With r2SCAN, we obtain for Rh3Te8 (space group R-3) (element: Rh) a mean Rh 3d5/2 core-level shift due to screening of 0.33 eV.